Compound & Space group & System & Method & Surface energy [J/m2] \\
\hline
SrCuZn2Ga & #44 & (100) facet, 8.5 Å thick film & r2SCAN+D3(BJ)-ATM & 1.10 \\
Sc2FeCo3 & #194 & (10-10) facet, 4.2 Å thick film & PBEsol+SOC & 2.13 \\